Calculated properties

RbCuSiS3 [C2/m] / r2SCAN+rVV10 / incompressibility 14 GPa
Hf3TiN4 [R-3m] / r2SCAN / incompressibility 277 GPa